Calculated properties

AgCuBi2S2Te2 (C2) | HISS | theoretical direct gap E$_{g}$,dir: 1.057 eV
Tl3SeCl (C2/m), on the lattice of Tl3SCl | hybrid DFT (HSE06) | theoretical direct gap E$_{g}$,dir: 1.326 eV
Cd$_{3}$HgZn$_{2}$Te$_{6}$ (P3m1), at 1.5 GPa | HISS+SOC | theoretical direct gap E$_{g}$,dir: 1.204 eV
PbZn$_{3}$Se$_{2}$Te$_{2}$ (Pm) | hybrid DFT (HSE06) | theoretical direct gap E$_{g}$,dir: 2.276 eV
BiSeO (I4/mmm) | DFT (r2SCAN) (remark: doubtful) | theoretical direct gap E$_{g}$,dir: 0.945 eV
cadmium(II) oxide (I4/m) | DD-r²SCANH | theoretical direct gap E$_{g}$,dir: 2.191 eV; vs observed: CdO (cubic, Fm-3m): smallest direct gap 2.27 eV
MgCdZnS$_{3}$ (R3m) | hybrid DFT (HSE06) | theoretical direct gap E$_{g}$,dir: 2.888 eV
W$_{2}$SO$_{5}$ (P4mm), +1% biaxial strain in the (110) plane | hybrid DFT (HSE06) | theoretical direct gap E$_{g}$,dir: 1.839 eV | E$_{strain}$: 2.073 meV per atom | direction-averaged in-plane stress σ$_{ip}$ (positive for tension): 1.699 GPa
rhombohedral lanthanum gallate (R$\bar{3}$c) | DFT (PBEsol) | theoretical direct gap E$_{g}$,dir: 3.844 eV; vs observed: LaGaO3 (orthorhombic perovskite, Pnma): band gap 4.4 eV
monoclinic La1 O8 Sc1 Ta2 (C2), -3% biaxial strain in the (100) plane | evGW0@PBEsol | theoretical direct gap E$_{g}$,dir: 5.995 eV
MgSO4 (Cmcm) | MN15-L | theoretical direct gap E$_{g}$,dir: 6.867 eV
KVBr6 (C2/m) | DD-r²SCANH | theoretical direct gap E$_{g}$,dir: 1.297 eV
BaC2 (C2/c) | hybrid DFT (HSE06) | theoretical direct gap E$_{g}$,dir: 3.181 eV
ordered Mg$_{0.2}$Hg$_{0.8}$S$_{0.8}$Se$_{0.2}$ (R3m), +1.6% biaxial strain in the (0001) plane | HISS | theoretical direct gap E$_{g}$,dir: 1.159 eV | E$_{strain}$: 4.342 meV per atom | direction-averaged in-plane stress σ$_{ip}$ (positive for tension): 1.699 GPa
Ba2CaS3 (P-3m1) | hybrid DFT (HSE06) | theoretical direct gap E$_{g}$,dir: 3.445 eV
ordered NaHgTe$_{0.5}$Se$_{0.5}$ (C2/m) | DFT (PBEsol) | theoretical direct gap E$_{g}$,dir: 1.035 eV